First-principles data

formula & space group & system & functional & remark & highest Γ-point phonon frequency [cm^-1] \\
\hline
HgZnSSe & R3m, no. 160 & under 2 GPa & optB88-vdW & without LO-TO splitting & 296 \\